According to DFT-PBEsol, Ga4NP2As (space group Pm) has a G_Hill of 52.95 GPa, a Hill-averaged Young's modulus of 133.2 GPa, a Poisson's ratio νH in the Hill approximation of 0.258, an estimated Vickers hardness (empirical correlation) of 7.995 GPa, a longitudinal wave velocity of the polycrystalline aggregate of 5.748 km s⁻¹ and a S-wave velocity of the polycrystalline material of 3.284 km s⁻¹.
According to DFT-PBEsol, Mn2HfWO8 (space group Cmmm) has a G_Hill of 75.34 GPa, a Hill-averaged Young's modulus of 193.9 GPa, a maximum local spin moment of 3.575 μ_B, a Poisson's ratio νH in the Hill approximation of 0.287, a longitudinal wave velocity of the polycrystalline aggregate of 5.844 km s⁻¹ and a S-wave velocity of the polycrystalline material of 3.195 km s⁻¹.